DFT results

Task: estimate the r2SCAN+U result for CoMnNd<sub>2</sub>O<sub>6</sub> (P2<sub>1</sub>/c).
Answer: net moment without 4f moments 6 μB per formula unit and magnetisation without 4f moments 0.60 T

Q: What does DFT (r2SCAN) give for PrCoC<sub>2</sub> (Cc, No. 9)?
A: The net moment without 4f moments is 0.00 μB per formula unit.

Task: estimate the DFT (r2SCAN) result for NdCu6O8Cl (Fm-3m) (remark: 4f levels left out).
Answer: net moment without 4f moments 2 μB per formula unit, magnetisation without 4f moments 0.12 T and spin polarisation at Fermi level percent without 4f moments 88

Task: estimate the r2SCAN+U result for BaCo<sub>4</sub>HoO<sub>7</sub> (Cmc2<sub>1</sub>).
Answer: net moment without 4f moments 0.00 μB per formula unit

Task: estimate the DFT (r2SCAN) result for Ca<sub>3</sub>N<sub>6</sub>PuTb<sub>2</sub> (C2/m).
Answer: net moment without 4f moments 2 μB per formula unit and magnetisation without 4f moments 0.13 T

Q: What does DFT (r2SCAN) give for IrMgNd<sub>2</sub>O<sub>6</sub> (P2<sub>1</sub>/c)?
A: The net moment without 4f moments is 0.00 μB per formula unit.

Q: What does DFT (r2SCAN) give for MnSiTb (Pnma)?
A: The net moment without 4f moments is 0.00 μB per formula unit.

Q: What does DFT (r2SCAN) give for NdMgNi4H7 (F-43m)?
A: The net moment without 4f moments is 0.00 μB per formula unit.